1. W2Ir9Pt (space group P4/mmm), neutral Ir-on-Pt antisite, 48-atom cell: GAM average DOS within approximately ±0.4 eV of the Fermi level 0.735 states/eV per atom
2. monoclinic SnCd3Pb4Se8 (space group Pm, #6), neutral Li at an interstitial site, 32-atom supercell, referenced to the pure elements: LDA (remark: doubtful: it includes the strain energy of another functional's geometry) formation enthalpy -0.92 eV
3. MoPtNi4 (space group F-43m), neutral Ni vacancy, 24-atom cell: r²SCAN+rVV10 average DOS within approximately ±0.4 eV of the Fermi level 0.942 states/eV per atom
4. Hg3SeTe2 (space group Imm2), (010) surface, 20.3 Å film: PET-OMAD-S (machine-learned potential) E_surf 0.14 J m-2
5. monoclinic ordered LiBa0.5Sr0.5Bi (space group C2/m, #12): PET-OMat-S (machine-learned potential) V/N 31.9 Å³/atom
6. MnP-type FeAs, (001) surface plane, 8.9 Å thick film: r²SCAN (remark: not the ground state; doubtful: it includes the strain energy of another functional's geometry) E_surf 1.00 J m-2
7. orthorhombic Sc3GeS2 (space group Immm, #71), (001) surface plane, 22.3 Å thick film: GGA-PBEsol E_surf 1.21 J m-2
8. rhombohedral TlCaTeI (space group R3m, #160): r²SCAN+rVV10 V/N 37.2 Å³/atom
9. tetragonal Nb3Si2 (space group P4/mbm, #127), (101) surface plane, 10.8 Å thick film: SevenNet-l3i5 (machine-learned potential) E_surf 2.57 J m-2
10. triclinic CuGa7Te9 (space group P1, #1), closely spaced dopants: BEEF-vdW theoretical largest eigenvalue gap in the neighborhood of the Fermi level 0.280 eV, theoretical energy of the lowest unoccupied state relative to the highest occupied state 0.280 eV
11. orthorhombic ordered Mg0.5Hg0.5S (space group Pmc21, #26), (010) surface plane, 14.0 Å thick film: r²SCAN+rVV10 (remark: doubtful: it includes the strain energy of another functional's geometry) E_surf 0.35 J m-2
12. orthorhombic K5H4F (space group Immm, #71): PET-MAD-S 1.6 (machine-learned potential) softest optical mode frequency at q = 0 (negative if unstable) 80.82 1/cm